Ba₄Bi₂O [P2₁/m, No. 11], neutral O vacancy defect (VO), simulation box of 28 atoms by r²SCAN+D3(BJ) (remark: doubtful) -> net spin magnetic moment per cell 0.250 μ_B, largest atomic spin magnetic moment 0.048 μ_B
Sr₂CaI₆, Te on the I site (TeI) (next to 2 Ca and 1 Sr) in a sheet, 1 in every 18 substituted by r²SCAN+rVV10 -> net spin magnetic moment per cell 1 μ_B, largest atomic spin magnetic moment 0.591 μ_B
gadolinium vanadate (GdVO₄) [I4₁/amd, No. 141], Lu on the Gd site (Lu(Gd)), 1 in every 6 substituted by r²SCAN -> net spin magnetic moment per cell 35 μ_B, largest atomic spin magnetic moment 6.751 μ_B
orthorhombic magnesium germanium nitride, In on the Ge site (InGe), 1 in every 8 substituted by GGA-PBEsol -> net spin magnetic moment per cell 0.916 μ_B, largest atomic spin magnetic moment 0.133 μ_B
Ga₃Al₂As₃Sb₂ [Imm2, No. 44], neutral As interstitial (Asᵢ), simulation box of 30 atoms by HLE17 (remark: doubtful: the moment doesn't fit the electron count, so bands are partly filled on this k-mesh) -> net spin magnetic moment per cell 0.561 μ_B, largest atomic spin magnetic moment 0.116 μ_B
TaWMo₃N₅ [P3m1, No. 156], Mn on the W site (MnW), 1 in every 4 substituted by GGA-PBEsol (remark: doubtful) -> net spin magnetic moment per cell 3 μ_B
yttrium orthovanadate (YVO₄) [I4₁/amd, No. 141], Al on the vanadium site (Al(V)), 1 in every 6 substituted by r²SCAN -> net spin magnetic moment per cell 2 μ_B, largest atomic spin magnetic moment 0.376 μ_B
pyrite platinum diphosphide, neutral P vacancy defect (VP), simulation box of 24 atoms by mBJ -> net spin magnetic moment per cell 1 μ_B, largest atomic spin magnetic moment 0.340 μ_B
La2Sn2O7 [Fd-3m], Na substituting for Sn, 1 in 8 by r²SCAN+D3(BJ)-ATM -> net spin magnetic moment per cell 3 μ_B, largest atomic spin magnetic moment 0.366 μ_B
C54 RuAl₂, Ca on the Ru site (CaRu), 1 in every 8 substituted by DFT-LDA (remark: doubtful) -> net spin magnetic moment per cell 0.000 μ_B
scheelite-type zirconium silicate, Ir on the Si site (IrSi), 12.5% Ir doping by r²SCAN -> net spin magnetic moment per cell 0.999 μ_B, largest atomic spin magnetic moment 0.645 μ_B
K₃OI [Pm3̄m, No. 221], S on the I site (SI), 1 in every 7 substituted by GGA-PBEsol -> net spin magnetic moment per cell 1 μ_B, largest atomic spin magnetic moment 0.152 μ_B
CsRb2YI6 [R3], Se substituting for I (site 1 of 2), 1 in 18 by r²SCAN -> net spin magnetic moment per cell 1 μ_B, largest atomic spin magnetic moment 0.542 μ_B
Fe2Co3Pd [P3m1], Ni substituting for Co (site 3 of 3), 8.33% Ni by GGA-PBEsol -> net spin magnetic moment per cell 39.53 μ_B, largest atomic spin magnetic moment 2.591 μ_B
Mg₂PbMnO₆ [R3, No. 146], neutral O vacancy defect (VO) (site 2 of 2), simulation box of 40 atoms by LDA+U -> net spin magnetic moment per cell 12 μ_B, largest atomic spin magnetic moment 2.968 μ_B
LaCuW₂O₈ [P1̄, No. 2], P on the O site (PO) (site 7 of 8), 1 in every 16 substituted by r²SCAN+rVV10 -> net spin magnetic moment per cell 1 μ_B, largest atomic spin magnetic moment 0.340 μ_B